Compound; Case; Method; VBM depth below vacuum [eV]
tetragonal F2Mg; (001) facet, thickness t = 13.7 Å; HSE06+D3(BJ); 9.56